DFT results

Ta5NbRu2 [I4/mmm] was studied in DFT (LDA) (remark: doubtful: it includes the strain energy of another functional's geometry), where its energy relative to the composition-weighted average of Ta3Ru and Nb3Ru in their P4/mmm forms equals -7.796 meV per atom.